Q: What does transition-state theory on r2SCAN+rVV10 with PBEsol's prefactor give for a single Cu adatom at a close-packed step, with Ta in every second site of its edge, of Cu(100) (remark: this method missed its lab check on barriers; the slab's magnetism may be an artefact; the added element's arrangement is assumed)?
A: The k_hop,down per path (T = 25 °C) is 33 s⁻¹, the k_hop,down per path (T = 100 °C) is 5600 s⁻¹, the k_hop,down per path (T = 250 °C) is 1.9e+06 s⁻¹ and the k_hop,down per path (T = 400 °C) is 4.9e+07 s⁻¹.

Q: What does transition-state theory on PBEsol give for a single Ru adatom at an Zn-decorated B step of Ru(0001) (triangular microfacet, Zn in every third edge site) (remark: the same calculation in r2SCAN+rVV10 missed its lab check on barriers; functionals disagree on its spin; the added element's arrangement is assumed)?
A: The k_hop,down per path (T = 25 °C) is 0.030 s⁻¹, the k_hop,down per path (T = 100 °C) is 19 s⁻¹, the k_hop,down per path (T = 250 °C) is 31000 s⁻¹ and the k_hop,down per path (T = 400 °C) is 1.8e+06 s⁻¹.

Q: What does transition-state theory on RPBE with PBEsol's prefactor give for a single Ir adatom at an A-type step on Ir(111) with 50% Mn in the edge row, at every other site (remark: the same calculation in r2SCAN+rVV10 missed its lab check on barriers; the adatom is metastable, as it's lower once it enters or rearranges the surface; the added element's arrangement is assumed)?
A: The k_hop,down per path (T = 25 °C) is 0.029 s⁻¹, the k_hop,down per path (T = 100 °C) is 18 s⁻¹, the k_hop,down per path (T = 250 °C) is 28000 s⁻¹ and the k_hop,down per path (T = 400 °C) is 1.6e+06 s⁻¹.

Q: What does transition-state theory on r2SCAN+rVV10 with PBEsol's prefactor give for a single Co adatom at a B step (with a triangular microfacet) of Rh(111) (remark: this method missed its lab check on barriers; the slab's magnetism may be an artefact)?
A: The k_hop,down per path (T = 25 °C) is 170 s⁻¹, the k_hop,down per path (T = 100 °C) is 19000 s⁻¹, the k_hop,down per path (T = 250 °C) is 4.1e+06 s⁻¹ and the k_hop,down per path (T = 400 °C) is 7.9e+07 s⁻¹.